Simulation summary

Crystal, Symmetry, Theory, Remark, Energy of formation [eV per atom]
Au2Ag8InSb, "C2/m, #12", MACE-MPA-0 (machine-learned potential), -, -0.04
InNi2Ga, "P4/mmm, #123", DFT-r2SCAN, -, -0.24
SrBiAgSe3, "Cmcm, #63", DFT-r2SCAN, -, -0.97
InBiO4, Cmcm, SevenNet-0 (machine-learned potential), -, -0.96
Ag6TeSe6, "R-3m, #166", DFT-r2SCAN, -, -0.02
Cu2CoSiS4, I-42m, DFT-HSE06, not the ground state, -0.70
Zn2Ni3Si, R-3m, r2SCAN+rVV10, -, -0.30
YLu3Al4, "Im-3m, #229", DFT (LDA), -, -0.41
MgCdNb2S7, "C2, #5", MS1, -, -0.79
MoPt3, P63/mmc, r2SCAN+rVV10, -, -0.25
MgAl2S4, P-42m, r2SCAN+D3(BJ), -, -1.44
TiNb3Mo2C3, "P3m1, #156", optPBE-vdW, -, -0.46
HfScAg8, "P4/m, #83", MACE-MPA-0 (machine-learned potential), -, -0.09
NaLiSe, "P4/nmm, #129", rMS-RPBEl, -, -1.18
Ba6ZrSe5S3, "Fmm2, #42", vdW-DF3-opt1, -, -2.02
MgCdB4C4, "P2/m, #10", DFT-PBEsol, -, 0.08
Cs2TlGaCl6, Fm-3m, PET-OMAD-S (machine-learned potential), -, -1.51
AuAs3O8, "C2/m, #12", r2SCAN+rVV10, -, -1.02
RaCd2Sb2, "P-3m1, #164", DFT-PBEsol, -, -0.48
Cd7S2Se3Te2, R3m, DFT-PBEsol, -, -0.51
SnGe4C, "I-4m2, #119", DFT-HSE06, -, 0.55
CsNbF6, R-3m, SCAN+rVV10, -, -3.42
PtAg8, "I4/mmm, #139", r2SCAN+rVV10, -, -0.02
SbGaSe2Te, "Cm, #8", DFT (LDA), doubtful: it includes the strain energy of another functional's geometry, -0.26